Simulation summary

Formula & Space group & Method & Modulus of rigidity [GPa] & Elastic modulus [GPa] \\
\hline
perovskite YGaO3 & Pnma & r2SCAN & 94 & 245 \\
CuZn2ScO4 & No. 164 & r2SCAN & 46 & 124 \\
Sc6PdTe2 & Pnma & r2SCAN & 39 & 100 \\
V5MoN6 & No. 189 & r2SCAN & 281 & 668 \\
Pb3In2S6 & C2/m & r2SCAN & 24 & 62 \\
KCuO2 (potassium cuprate(III)) & No. 63 & r2SCAN+U & 19 & 49 \\
Tl4TiSnO6 & P-1 & r2SCAN+U & 19 & 49 \\
Zr2CN & No. 227 & r2SCAN & 180 & 435 \\